{"formula": "YbMg2RuH8", "sg": "P-3m1", "xc": "DFT-r2SCAN", "minimum ruthenium–hydrogen bond distance d_min [Å]": 1.68, "minimum magnesium–hydrogen bond distance d_min [Å]": 1.90, "minimum ytterbium–hydrogen bond distance d_min [Å]": 2.47}